Computed values

Within r²SCAN+D3(BJ), a selenium atom occupying an arsenic lattice site in Al3BP3As (No. 25) (substituted fraction x = 1/4) is found to have a substitution energy of 0.2 eV.